Calculated properties

According to r²SCAN on HSE06 geometries, a Ca atom occupying a Ga lattice site in wurtzite GaN (P63mc, no. 186) (charge 0, spin 1/2, about Cs symmetry, nucleus: Ga with 4 N at 1.93 to 1.95 Å, 3.38 Å from the atom with the most spin) has a quadrupole coupling eQVzz/h of ⁶⁹Ga of -3.29 MHz and a net spin on the atom (in its Voronoi cell) of -0.002 electrons.